Simulation summary

Within r2SCAN+rVV10, LaOI on MoSTe is found to have an interlayer binding energy of 13.0 meV/Å^2, a d_interlayer of 3.94 angstrom and a dipole-induced potential step at the interface of -0.0405 eV.
WTeSe on GaSe was studied in r2SCAN+rVV10, where its interlayer binding energy equals 14.7 meV/Å^2, its d_interlayer equals 3.56 angstrom and its dipole-induced potential step at the interface equals 0.00970 eV.
Within r2SCAN+rVV10, monolayer BiOCl stacked on monolayer BiTeI is found to have an interlayer binding energy of 10.4 meV/Å^2, a d_interlayer of 3.50 angstrom and a dipole-induced potential step at the interface of -0.00590 eV.
monolayer SnSe2 stacked on monolayer WTe2 was studied in r2SCAN+rVV10 (remark: unreliable, as it has next to no gap), where its interlayer binding energy equals 15.3 meV/Å^2, its d_interlayer equals 3.68 angstrom and its dipole-induced potential step at the interface equals 0.343 eV.
BN on WSeTe was studied in r2SCAN+rVV10, where its interlayer binding energy equals 16.9 meV/Å^2, its d_interlayer equals 3.68 angstrom and its dipole-induced potential step at the interface equals -0.187 eV.
monolayer MgAl2S4 stacked on monolayer antimonene was studied in r2SCAN+rVV10, where its interlayer binding energy equals 10.8 meV/Å^2, its d_interlayer equals 3.77 angstrom and its dipole-induced potential step at the interface equals -0.132 eV.
monolayer MoO3 stacked on monolayer HfSSe was studied in r2SCAN+rVV10 (remark: unreliable, as it has next to no gap), where its interlayer binding energy equals 9.98 meV/Å^2 and its d_interlayer equals 3.00 angstrom.
Within r2SCAN+rVV10, SnO on MoS2 is found to have an interlayer binding energy of 13.8 meV/Å^2, a d_interlayer of 3.65 angstrom and a dipole-induced potential step at the interface of -0.165 eV.